First-principles data

We ran PBE0-D3(BJ) on r²SCAN+rVV10 geometries on the reaction Si-N + H2 → Si-H + H-N of one molecule with one Si-N bond in hydrogenated amorphous silicon carbonitride (SiCN:H) with 39% H (modelled as Si36N22C28H54) (at one 1.77 Å bond picked for a low product, with the attacked Si bonded to 1 H, 1 N and 2 C, and the leaving N to 1 H and 2 Si at angles of 114° and 121° to the bond) (remark: the same calculation in r2SCAN+rVV10 missed its lab check on reaction energies; the glass is a bond-switching model) and found that its reaction energy (from the free gas and the empty glass, negative if favourable) is -0.90 eV.